Calculated properties

LaAuGa (space group P-6m2)
functional: DFT (r2SCAN)
nearest neighbours (Au–Ga): 2.69 Å
nearest neighbours (La–Ga): 3.17 Å
nearest neighbours (La–Au): 3.26 Å